| crystal | space group | functional | atomic volume [Å3/atom] |
|---|---|---|---|
| Li3Pt4Al | P-6m2 | r2SCAN | 14.1 |